Computed values

With DFT (PBE), we obtain for a neutral W-on-Hf antisite in HfTiW4 (space group F-43m) (24-atom host supercell) a D(E) averaged from about 0.4 eV below to about 0.4 eV above EF of 0.527 states/eV per atom.